First-principles data

Pd5Pt3Si in Imm2 | r²SCAN | formation energy from the elements -0.2 eV/atom
V₃TiZr₂N₈ in Cm | GGA-PBEsol | formation energy from the elements -1.3 eV/atom
Cd₄SSe₂Te in I-42m | PET-OMAD-S (machine-learned potential) | formation energy from the elements -0.5 eV/atom
YSc₃GeBiTe₂ in Pm | r²SCAN | formation energy from the elements -1.2 eV/atom
Co₂Fe₂Mn in P3m1 | GAM (remark: doubtful: it includes the strain energy of another functional's geometry) | formation energy from the elements 0.5 eV/atom
La4YSe5 in I4/m | DFT-LDA (remark: doubtful: it includes the strain energy of another functional's geometry) | formation energy from the elements -2.0 eV/atom
Bi₂CuCs₅ in R-3m | r²SCAN | formation energy from the elements -0.4 eV/atom
Rh₄TiMg₃ in R-3m | PET-MAD-S 1.6 (machine-learned potential) | formation energy from the elements -0.7 eV/atom